Calculated properties

According to HSE06-D3(BJ)//r2SCAN+rVV10 with a CCSD(T) cluster correction, the etch step (*O)4Si + HF(g) + NH3(g) → (*O)3SiF + *OH + NH3(g) (HF breaking the Si-O back bond, with NH3 as the proton's relay) on bare α-quartz SiO2(0001), closed by siloxane bridges (supercell cross-section 1.44 nm²) (remark: r2SCAN+rVV10 missed its lab check on barriers; the products lie above the transition state; the saddle covers only part of the step) has an Ea (from the adsorbed state) of 0.27 eV and a transition-state energy relative to the separated reactants of -0.56 eV.
At the r2SCAN+rVV10 level, the reaction AsH3(g) + H* → AsH2* + H2(g) (exchange with a surface group; the two bonds swap partners) at a surface Si atom at a step's edge on H-terminated Si(001)-(2×1) with nonrebonded SB steps (periodic surface cell, 4.73 nm²) (remark: not checked against measurements) shows an Ea from the adsorbed state of 2.03 eV, a transition-state energy relative to the separated reactants of 1.81 eV, a barrier for the back reaction of the adsorbed products of 2.13 eV and an Ea,overall incl. desorption (largest energy increase from any state to a later one) of 2.03 eV.
At the optB88-vdW//r2SCAN+rVV10 level, the reaction O-H* + BCl3 → O-BCl2* + HCl on amorphous Al2O3 with 7.2 OH per nm² (1.11 nm² cell) (remark: r2SCAN+rVV10 missed its lab check on barriers; a lower path may exist; includes a surface proton's move; one patch of a glass that a learned potential made; other bonds change too; the saddle may be that of another motion; the slab has a lower form) shows an activation barrier relative to the adsorbed state of 0.68 eV.
At the HSE06-D3(BJ)//r2SCAN+rVV10 level, the etch step (*N)2(*NH)SiF + HF(g) → (*N)(*NH)SiF2 + *NH (HF breaking the Si-N back bond (to *N)) on β-Si3N4(0001) with surface group densities of 6.0 nm⁻² for OH and 6.0 nm⁻² for NH (supercell cross-section 1.50 nm²) (remark: r2SCAN+rVV10 missed its lab check on barriers; the saddle may be that of another motion; the surface is metastable, as it has a lower form) shows an Ea (from the adsorbed state) of 1.33 eV, a transition-state energy relative to the separated reactants of 0.85 eV and a reverse barrier height of 0.58 eV.
At the RPBE//r2SCAN+rVV10 level, the reaction H* + H* → H2(g) (recombinative desorption) at neighbouring atoms of two dimers in one row (Si-H and Ge-H) on Si(001)-(2×1), bare except at the reaction site (periodic surface cell, 2.36 nm²) (remark: r2SCAN+rVV10 missed its lab check on barriers; the reference surface relaxed to a lower form) shows a forward reaction barrier, Ea,fwd of 1.69 eV and a barrier for the back reaction of the adsorbed products of 0.82 eV.
According to ωB97M-V//r2SCAN+rVV10, the etch step *OH + *OH → *O + H2O(g) (H2O forming from OH and a neighbouring OH; once the site has reacted with 2 HBr) on bare a-HfO2 (1.19 nm^2 surface supercell) (remark: not checked against measurements; one patch of a glass that a learned potential made; the initial surface may have a lower form) has a ΔE‡ of 1.47 eV, an ETS − E_products(ads) of 0.84 eV and an Ea,overall (largest rise from any state to a later one, incl. desorption) of 1.78 eV.